compound, symmetry, functional, result, expt.
monoclinic SnSbTe₃, "P2₁/m, #11", r²SCAN+rVV10, theoretical density 6.36 g/cm^3; energy relative to the most stable decomposition products 8 meV per atom; energy of cohesion 2.90 eV/atom; electronic density of states at the Fermi level N(E_F) 0.52 per eV per atom, -
monoclinic CrPSe₄, "C2/m, #12", r²SCAN+rVV10, theoretical density 4.70 g/cm^3; energy relative to the most stable decomposition products -40 meV per atom; energy of cohesion 3.44 eV/atom, -
cubic BiMn₇O₁₂, "Im3̄, #204", r2SCAN, theoretical density 6.33 g/cm^3; energy relative to the most stable decomposition products 32 meV per atom; energy of cohesion 4.91 eV/atom; electronic density of states at the Fermi level N(E_F) 0.16 per eV per atom, -
triclinic Mn₁₆TiSi₁₅O₄₈, "P1, #1", r²SCAN+U, theoretical density 3.81 g/cm^3; energy relative to the most stable decomposition products 9 meV per atom, -
cubic PdGeSb, "P2₁3, #198", r²SCAN+rVV10, theoretical density 8.12 g/cm^3; energy relative to the most stable decomposition products 144 meV per atom; energy of cohesion 3.94 eV/atom; electronic density of states at the Fermi level N(E_F) 0.53 per eV per atom, -
Cu15AuP16N32, I-4, r2SCAN, theoretical density 5.61 g/cm^3; energy relative to the most stable decomposition products 53 meV per atom; energy of cohesion 4.44 eV/atom, -
orthorhombic NdTe₂Se, "Cmcm, #63", optB86b-vdW, theoretical density 6.85 g/cm^3; energy relative to the most stable decomposition products -20 meV per atom; electronic density of states at the Fermi level N(E_F) 0.17 per eV per atom, -
rhombohedral Ni₄Sb₃Te₅, "R3, #146", r²SCAN+rVV10, theoretical density 8.15 g/cm^3; energy relative to the most stable decomposition products 49 meV per atom; energy of cohesion 3.59 eV/atom; electronic density of states at the Fermi level N(E_F) 0.50 per eV per atom, -
roquesite (copper indium sulfide), -, r2SCAN, theoretical density 4.75 g/cm^3; energy relative to the most stable decomposition products -42 meV per atom; energy of cohesion 3.69 eV/atom, "density 4.74 g/cm³ (chalcopyrite, 298 K)"
NaZr4Te8, R-3m, r2SCAN, theoretical density 5.35 g/cm^3; energy relative to the most stable decomposition products -1 meV per atom; energy of cohesion 4.32 eV/atom; electronic density of states at the Fermi level N(E_F) 0.40 per eV per atom, -
Sr3Mg4Si4, Immm, r2SCAN, theoretical density 3.00 g/cm^3; energy relative to the most stable decomposition products 17 meV per atom; energy of cohesion 3.23 eV/atom; electronic density of states at the Fermi level N(E_F) 0.08 per eV per atom, -
Zr3AlN, Cmcm, PBEsol, theoretical density 6.12 g/cm^3; energy relative to the most stable decomposition products -35 meV per atom; electronic density of states at the Fermi level N(E_F) 0.63 per eV per atom, -
monoclinic AlZr₆N₃, "P2₁/m, #11", r2SCAN, theoretical density 6.33 g/cm^3; energy relative to the most stable decomposition products 94 meV per atom; energy of cohesion 6.47 eV/atom; electronic density of states at the Fermi level N(E_F) 0.56 per eV per atom, -
rhombohedral yttrium monochloride (YCl), "R3̄m, #166", r2SCAN, theoretical density 3.58 g/cm^3; energy relative to the most stable decomposition products 36 meV per atom; energy of cohesion 4.48 eV/atom; electronic density of states at the Fermi level N(E_F) 0.58 per eV per atom, -
trigonal Sn₂As₂Te₅, "P3̄m1, #164", r²SCAN+rVV10, theoretical density 6.39 g/cm^3; energy relative to the most stable decomposition products 31 meV per atom; energy of cohesion 2.92 eV/atom, -
monoclinic DyPt₃Si₂, "C2/m, #12", r2SCAN, theoretical density 13.35 g/cm^3; energy relative to the most stable decomposition products -9 meV per atom; electronic density of states at the Fermi level N(E_F) 0.45 per eV per atom, -